When a C atom (in C5HF6O2; bonded to H and 2 C) of reacted hexafluoroacetylacetone (enol) (split into C5HF6O2 (on Ga and N) and H (on N)) on clean GaN(10-10) surface (surface concentration Γ = 1.01 nm⁻²) is calculated with PBEsol ΔSCF on r²SCAN+rVV10 geometries (remark: not checked against measurements; other products may be lower), the C 1s core-electron binding energy shift (ΔCEBE) relative to C bonded to H and 2 C in the free Hhfac molecule is -2.33 eV.
We ran r²SCAN+rVV10 with HSE06 band edges on a C_i center in Ge4SeS3 in P-1, triclinic (chemically ordered alloy) (remark: a lower state may be missing; a charge may not be stable; such peaks were too low in GaN) and found that its luminescence peak if a centre of charge -1 captures an electron radiatively is 0.85 eV.
When the fifth intermediate in the aqueous oxidation of the Ge-Si bond of Ge(OH)3-SiH3 (a cluster model of SiGe) by peracetic acid with HF (3 further explicit waters, etchant at 1 mol/L, its parts already together, multistep oxidation; at this point: with the bond broken and nothing in its place) is calculated with ωB97M-V/SMD//B3LYP-D4, the net atomic charge of the germanium centre from intrinsic atomic orbitals is 0.88 e and the IAO partial charge of the leaving silicon atom is 1.07 e.
We ran DFT-HSE06 on the V_C–Be_C pair in cubic diamond (C) (charge -2, spin 1, about C3v symmetry, nucleus: C with 4 C at 1.51 to 1.55 Å, 1.51 Å from the atom with the most spin, mean of 6 alike) and found that its carbon-13 contact hyperfine coupling is -6.49 MHz, its dipolar part of the ¹³C hyperfine interaction, (A∥ − A_iso)/2 is 1.03 MHz, its N↑ − N↓ in the atom's Voronoi cell is 0.003 electrons, its spin-up minus spin-down s occupation in the atom's PAW sphere is -0.002 electrons and its atomic p spin population ρp (PAW sphere) is -0.005 electrons.
We ran PBEsol (partly with r²SCAN force constants) + T-matrix on a W_B center in cubic BN (charge state q = 0, spin S = 1/2) (remark: not checked against measurements; leaves out scattering by the defect's spin or reorientation; from a small supercell, whose images affect the defect strongly; the force constants are rough; sensitive to a small gap between the defect's levels) and found that its lowest phonon scattering resonance frequency (sharp or broad) from phase-shift analysis is 3.5 THz.
When the Cl-S pair (Cl on Mo's site and S on Mo's site) in Mo in Im-3m (108-site supercell, 2.84 Å apart, on lattice sites 2.73 Å apart, sharing no host neighbours) is calculated with DFT-r2SCAN, the closest S-Mo contact is 2.37 angstrom and the off-center displacement of S is 0.47 angstrom.
We ran r²SCAN+rVV10 on adsorbed WCl5 on rutile TiO2(110) after fluorination to 5.2 terminal plus 5.2 bridging F per nm² (molecular adsorbate, areal density 0.87 nm⁻²) (remark: a self-trapped state could be lower; the gap nearly closes, so it's sensitive to the cell and method; the surface is metastable, as it has a lower form) and found that its slab deformation energy is 1.42 eV, its adsorbate deformation energy is 0.60 eV, its interaction energy of the deformed adsorbate and surface is -3.26 eV, its nonlocal correlation contribution to the adsorption energy (dispersion) is -0.50 eV, its ΔE_ZPE on adsorption is 0.03 eV and its ω_max of the adsorbate (harmonic) is 421 cm^-1.
When an ordered monolayer of the amine C6H7N (R-NH2 → RNH2*, R = phenyl) on bare CoSi2(111), ending in a Si-Co-Si trilayer (Γ = 4.1 molecules nm⁻², 2/cell) is calculated with rev-vdW-DF2 (remark: this kind of calculation missed its lab check; such changes were mostly too negative; not every molecule is bonded to the surface), the work function change upon coating is -1.95 eV.
We ran B3LYP-D4/C-PCM with no outer waters on the aqueous [Hf(H3SiO4)2(OH)4]²⁻ ion (octahedral, singlet, ligand bound by 2 O, protonated at O ×6; ligand, in any protonation state: silicate) and found that its distance from the hafnium center to the ligand's closest coordinating oxygen is 2.114 angstrom, its longest Hf–O(ligand) bond length is 2.157 angstrom, its minimum Hf–OH bond distance is 2.061 angstrom and its max. hafnium–hydroxide bond length r(Hf–OH) is 2.195 angstrom.
When the recoil ejection of Zr from the surface of (-111) surface of monoclinic ZrO2, originally clean, then F-substituted (O replaced by 2 F, 3.0 per nm²) (kick along the outward normal to the Zr atom, which has 4 Zr-O and 3 Zr-F bonds to the surface and lies 1.76 Å below the highest atom, 1.33 nm² cell at 0 K, one trajectory after a recoil of 20.15 eV, the departing fragment being the kicked atoms with any ligands that hung on them, less any that have broken away) is calculated with r²SCAN molecular dynamics, the force pulling the departing fragment back at t = 118.5 fs is 1.53 eV/Å, the force pulling the departing fragment back at t = 158.9 fs is 0.42 eV/Å and the force pulling the departing fragment back at t = 193.16 fs is 0.95 eV/Å.
When the reaction S-S + H2 → S-H + H-S of one molecule with one S-S bond in a-GeS2 (at one 2.05 Å bond picked for a low transition state and as typical, with the attacked S bonded to 1 S and 1 Ge, and the leaving S to 1 S and 1 Ge at an angle of 100° to the bond) is calculated with r²SCAN on r²SCAN+rVV10 geometries (remark: barely checked against measurements; a learned potential made the glass; other bonds change too; probably about 0.2 eV too low, to judge by coupled cluster on molecules; includes a lasting rearrangement of the glass), the barrier height ΔE‡ relative to the infinitely separated molecule and glass is 2.21 eV.
We ran transition-state theory on RPBE//r²SCAN+rVV10 on the reaction Si2H6(g) → SiH3* + SiH3* (dissociative adsorption; SiH3 goes to the Sb atom and SiH3 to the Al atom) at two bonded surface atoms (bare Al and bare Sb) on clean (110) face of AlSb (in-plane supercell area 1.61 nm²) (remark: r2SCAN+rVV10 missed its lab check on barriers) and found that its log₁₀ of the rate of crossing the barrier from the gas, per free site, in s⁻¹, at p = 1 Torr and T = 400 °C is -8.6, its log₁₀ of the rate of crossing the barrier from the gas, per free site, in s⁻¹, at p = 1 Torr and T = 550 °C is -6.7 and its log₁₀ of the rate of crossing the barrier from the gas, per free site, in s⁻¹, at p = 1 Torr and T = 700 °C is -5.3.